First-principles data

HSE06 ΔSCF on r²SCAN+rVV10 geometries predicts that a surface Hf atom (bonded to 5 O, and to O of the adsorbate; 1.7 Å below the adsorbate-free surface's top heavy atom) beside intact adsorbed MeOH on bare, unpassivated amorphous HfO₂ (coverage 0.84 per nm²) (remark: its lab check passed, but had no case like this; one small patch, and a learned potential made the glass; its calibration, in a metal, may not carry over; at best metastable, as a reacted form is lower; less sure for a transition metal in a compound) has a BE(Hf 4f7/2) relative to E_vac of the surface prior to adsorption (single-line experimental calibration) of 22.35 eV.